[PBEsol, with HSE06's band energies] CsPrS2 (R-3m): μh (best axis, full matrix elements) = 14 cm² V⁻¹ s⁻¹, magnitude of the thermoelectric power α for hole doping of 10¹⁸ cm⁻³ within that model = 550 uV/K, hole density-of-states effective mass (HSE06 bands) = 1.91 m₀, μe ⊥ c (tetragonal, trigonal or hexagonal) = 50 cm² V⁻¹ s⁻¹, electron weighted mobility μw (mobility × DOS mass^(3/2)) = 60 cm² V⁻¹ s⁻¹, weighted hole mobility μ(m*_DOS/me)^(3/2) = 28 cm² V⁻¹ s⁻¹
[PBEsol, with HSE06's band energies] silver iodide (AgI) (No. 216), carriers: holes: μh (best axis, full matrix elements) = 43 cm² V⁻¹ s⁻¹, weighted hole mobility μ(m*_DOS/me)^(3/2) = 50 cm² V⁻¹ s⁻¹, momentum scattering time of holes = 18 fs, magnitude of the thermoelectric power α for hole doping of 10¹⁸ cm⁻³ within that model = 510 uV/K, acoustic-phonon contribution to the hole resistivity, to the nearest 5% = 5 %, hole density-of-states effective mass (HSE06 bands) = 1.11 m₀
[PBEsol, with HSE06's band energies] cubic BAs (F-43m), carriers: both: μh (best axis, full matrix elements) = 2400 cm² V⁻¹ s⁻¹, weighted hole mobility μ(m*_DOS/me)^(3/2) = 1000 cm² V⁻¹ s⁻¹, momentum scattering time of holes = 480 fs, magnitude of the thermoelectric power α for hole doping of 10¹⁸ cm⁻³ within that model = 360 uV/K, acoustic-phonon contribution to the hole resistivity, to the nearest 5% = 50 %, hole density-of-states effective mass (HSE06 bands) = 0.56 m₀
[PBEsol, with HSE06's band energies] zinc silicon nitride (ZnSiN₂) (No. 122), carriers: holes: μh (best axis, full matrix elements) = 49 cm² V⁻¹ s⁻¹, basal-plane hole mobility (tetragonal, trigonal or hexagonal crystal) = 49 cm² V⁻¹ s⁻¹, μp ∥ c (uniaxial crystal) = 45 cm² V⁻¹ s⁻¹, weighted hole mobility μ(m*_DOS/me)^(3/2) = 230 cm² V⁻¹ s⁻¹, momentum scattering time of holes = 35 fs, magnitude of the thermoelectric power α for hole doping of 10¹⁸ cm⁻³ within that model = 580 uV/K
[PBEsol, with HSE06's band energies] r-boron nitride (No. 160), carriers: holes (remark: not converged): μh (best axis, full matrix elements) = 190 cm² V⁻¹ s⁻¹, basal-plane hole mobility (tetragonal, trigonal or hexagonal crystal) = 190 cm² V⁻¹ s⁻¹, momentum scattering time of holes = 67 fs
[PBEsol, with HSE06's band energies] AgMgBeAlTe4 (I-4), carriers: holes: μh (best axis, full matrix elements) = 120 cm² V⁻¹ s⁻¹, basal-plane hole mobility (tetragonal, trigonal or hexagonal crystal) = 110 cm² V⁻¹ s⁻¹, μp ∥ c (uniaxial crystal) = 120 cm² V⁻¹ s⁻¹, weighted hole mobility μ(m*_DOS/me)^(3/2) = 67 cm² V⁻¹ s⁻¹, momentum scattering time of holes = 41 fs, magnitude of the thermoelectric power α for hole doping of 10¹⁸ cm⁻³ within that model = 430 uV/K
[PBEsol, with HSE06's band energies] 2H-AgGaO2 (P63/mmc), carriers: holes: μh (best axis, full matrix elements) = 16 cm² V⁻¹ s⁻¹, basal-plane hole mobility (tetragonal, trigonal or hexagonal crystal) = 16 cm² V⁻¹ s⁻¹, μp ∥ c (uniaxial crystal) = 12 cm² V⁻¹ s⁻¹, weighted mobility of holes = 270 cm² V⁻¹ s⁻¹, momentum scattering time of holes = 13 fs, magnitude of the thermoelectric power α for hole doping of 10¹⁸ cm⁻³ within that model = 680 uV/K
[PBEsol, with HSE06's band energies] LiPN2 (I-42d), carriers: holes: μh (best axis, full matrix elements) = 57 cm² V⁻¹ s⁻¹, basal-plane hole mobility (tetragonal, trigonal or hexagonal crystal) = 50 cm² V⁻¹ s⁻¹, μp ∥ c (uniaxial crystal) = 57 cm² V⁻¹ s⁻¹, weighted hole mobility μ(m*_DOS/me)^(3/2) = 300 cm² V⁻¹ s⁻¹, momentum scattering time of holes = 37 fs, magnitude of the thermoelectric power α for hole doping of 10¹⁸ cm⁻³ within that model = 590 uV/K
[PBEsol, with HSE06's band energies] half-Heusler LuNiSb (F-43m), carriers: holes: μh (best axis, full matrix elements) = 1000 cm² V⁻¹ s⁻¹, weighted hole mobility μ(m*_DOS/me)^(3/2) = 350 cm² V⁻¹ s⁻¹, momentum scattering time of holes = 180 fs, magnitude of the thermoelectric power α for hole doping of 10¹⁸ cm⁻³ within that model = 370 uV/K, acoustic-phonon contribution to the hole resistivity, to the nearest 5% = 15 %, hole density-of-states effective mass (HSE06 bands) = 0.49 m₀
[PBEsol, with HSE06's band energies] ZnBe₃Se₄ (No. 121), carriers: holes: μh (best axis, full matrix elements) = 160 cm² V⁻¹ s⁻¹, basal-plane hole mobility (tetragonal, trigonal or hexagonal crystal) = 160 cm² V⁻¹ s⁻¹, μp ∥ c (uniaxial crystal) = 130 cm² V⁻¹ s⁻¹, weighted hole mobility μ(m*_DOS/me)^(3/2) = 67 cm² V⁻¹ s⁻¹, momentum scattering time of holes = 54 fs, magnitude of the thermoelectric power α for hole doping of 10¹⁸ cm⁻³ within that model = 410 uV/K
[PBEsol, with HSE06's band energies] AgAlSi₂As₄ (No. 82), carriers: holes: μh (best axis, full matrix elements) = 240 cm² V⁻¹ s⁻¹, basal-plane hole mobility (tetragonal, trigonal or hexagonal crystal) = 200 cm² V⁻¹ s⁻¹, μp ∥ c (uniaxial crystal) = 240 cm² V⁻¹ s⁻¹, weighted hole mobility μ(m*_DOS/me)^(3/2) = 160 cm² V⁻¹ s⁻¹, momentum scattering time of holes = 74 fs, magnitude of the thermoelectric power α for hole doping of 10¹⁸ cm⁻³ within that model = 440 uV/K
[PBEsol, with HSE06's band energies] indium monotelluride (InTe) (No. 194), carriers: holes: μh (best axis, full matrix elements) = 370 cm² V⁻¹ s⁻¹, basal-plane hole mobility (tetragonal, trigonal or hexagonal crystal) = 100 cm² V⁻¹ s⁻¹, μp ∥ c (uniaxial crystal) = 370 cm² V⁻¹ s⁻¹, weighted hole mobility μ(m*_DOS/me)^(3/2) = 43 cm² V⁻¹ s⁻¹, momentum scattering time of holes = 35 fs, magnitude of the thermoelectric power α for hole doping of 10¹⁸ cm⁻³ within that model = 340 uV/K